DFT results

Within LDA, Mo incorporated on the W sublattice (Mo_W) (next to 6 S) in NbW3S6Se2 in Imm2 (1 in every 6 substituted) is found to have a mean density of states in a window of roughly ±0.4 eV centred on E_F of 0.285 states/eV per atom.

A (110) slab of MgZr3Ti2 in P4/mmm (t_film = 6.4 Å) was studied in r2SCAN+SOC (remark: doubtful: it includes the strain energy of another functional's geometry), where its surface energy per unit area equals 1.61 J/m2.

Within SCAN, Pb incorporated on the Bi sublattice (Pb_Bi) (site 1 of 4) in bismuth(I) bromide in P-1 (1 in every 16 substituted) (remark: doubtful: it includes the strain energy of another functional's geometry) is found to have a substitution energy of -0.22 eV.

Ru2Co4NiPtAl8 in I4/mmm was studied in PBEsol, where its incompressibility equals 197 GPa.

The (110) surface of RbBaHgBi in F-43m (8.9 Å film) was studied in MS-PBEl, where its ionization energy equals 2.73 eV.

CaMnIrO4 in P2/m was studied in HSE06, where its maximum atom-resolved spin moment equals 3.513 Bohr magnetons.

Pd2Pt7AuAg in Cm was studied in r2SCAN, where its Au–neighbour distance averaged over the 12 closest atoms equals 2.824 Å and its Pt–neighbour distance averaged over the 12 closest atoms equals 2.804 Å.

A film, in (001) orientation, of CmAs (thickness ≈ 12 Å, Y substituted for the outermost Cm) was studied in PBEsol, where its mean nearest-neighbour distance equals 2.866 Å, its height difference Δz between the highest and lowest atoms equals 8.825 Å and its shortest interatomic distance between a substituted site and the remainder of the film equals 2.820 Å.

Within PET-OMat-S (machine-learned potential), As incorporated on the Sn sublattice (As_Sn) in Pd7Sn in Fm-3m (1 in every 4 substituted) is found to have a substitution energy of 1.00 eV.

A (010) slab of double perovskite calcium magnesium tungstate (t_film = 11.1 Å) was studied in PBEsol, where its calculated band gap E_g equals 2.27 eV.

Within PBEsol, In4GaTe4Se in Imm2 is found to have a cell volume per atom of 27.4 Å^3/atom.

Within HSE06, Ge incorporated on the Ga sublattice (Ge_Ga) in Sc10Ga3As3 in P-62m (1 in every 6 substituted) is found to have a substitution energy of -0.81 eV.

Within PBEsol, CsAg2BrCl2 in Cmcm is found to have a hole effective mass (harmonic mean over directions) of 1.397 m_0 and an energy of mixing ΔE_mix (reference states: CsAg2Br3 and CsAg2Cl3, both in space group Cmcm) of -2.954 meV/atom.

Within r2SCAN, LiBa4Ru3O12 in Im-3m (remark: not the ground state) is found to have a mean density of states in a window of roughly ±0.4 eV centred on E_F of 0.473 states/eV per atom, a spin polarization around the Fermi energy of 59.48 % and a maximum atom-resolved spin moment of 0.536 Bohr magnetons.

Within r2SCAN, Ga incorporated on the Zn sublattice (Ga_Zn) in BeZnSi2As4 in I-4 (1 in every 4 substituted) is found to have a cell parameter a of 5.473 Å, a lattice parameter c of 10.79 Å, a ⟨d_NN⟩ (dopant site, 4-fold coordination) of 2.449 Å and a per-atom volume change ΔV/V_0 of 0.017 %.

A (100) slab of CoPtCu in I4mm (t_film = 4.0 Å) was studied in PBEsol, where its mean density of states in a window of roughly ±0.2 eV centred on E_F equals 1.197 states/eV per atom, its spin polarization around the Fermi energy equals -56.11 % and its maximum atom-resolved spin moment equals 1.947 Bohr magnetons.